Computed values

r²SCAN gives MnPt12Sb3 (space group P4/mmm) a Pt–Sb nearest-neighbor distance of 2.76 angstrom, a Mn–Pt nearest-neighbor distance of 2.78 angstrom and a dNN(Pt–Pt) of 2.78 angstrom.
r²SCAN predicts that Ta3W (space group Immm) has a compression modulus of 227 GPa.
r2SCAN+rVV10 predicts that Cs2Ce3S6 (space group C2/m) has a normalized first moment of the occupied S 3p projected density of states about EF of -2.48 eV.
r2SCAN+rVV10 gives I6LiNa2Tl3 (space group C2/m) a mean net atomic charge of Na from Bader analysis of 0.87 e, a mean net atomic charge of Li from Bader analysis of 0.92 e, a mean net atomic charge of Tl from Bader analysis of 0.59 e and a mean net atomic charge of I from Bader analysis of -0.73 e.